tetragonal NbAu4 (space group I4/m, #87), (1 0 0) surface plane, d_slab = 9.6 Å by DFT-HSE06 -> computed bandgap energy 0.0 eV